{"compound": "NiAl (CsCl prototype) with Al replaced by Cu at the Σ5 [001](310) STGB", "system": "1.29 solute atoms per nm²", "method": "r²SCAN", "remark": "not checked against measurements", "segregation energy at the most favorable site relative to the corresponding bulk NiAl site, negative if segregating [eV]": -0.52}